Task: estimate the r2SCAN+rVV10//rev-vdW-DF2 result for SiCl₂I₂ adsorbed on the Si-terminated (112) surface of tetragonal MoSi₂ (remark: the same calculation in rev-vdW-DF2 missed its lab check on binding energies; an adsorbate has partly split).
Answer: harmonic free energy of adsorption at 10 Pa (200 °C) 0.49 eV, harmonic free energy of adsorption at 10 Pa (300 °C) 0.74 eV and harmonic free energy of adsorption at 10 Pa (400 °C) 0.98 eV